{"formula": "TaSnSi8C10", "sg": "Pm, no. 6", "xc": "GFN1-xTB (tight binding)", "near-Fermi-level density of states (DOS, window half-width ≈ 0.4 eV) [states/eV per atom]": 0.127, "mixing energy relative to SnSi4C5 and TaSi4C5 in the R3m structure [meV per atom]": 32.49}
{"formula": "CuPt-ordered In0.5Al0.5P", "sg": "R3m, no. 160", "case": "lead replacing indium (PbIn), 1 in 7", "xc": "PBE+D3", "cell spin magnetic moment [Bohr magnetons]": 0.926, "largest single-site spin moment (m_max) [Bohr magnetons]": 0.267}